| crystal | space group | theory | net spin moment [μ_B/atom] |
|---|---|---|---|
| Ac₂NiTcO₆ | P2/c | r2SCAN+U | 0.00 |
| PdSn | P6₃/mmc | r2SCAN | 0.00 |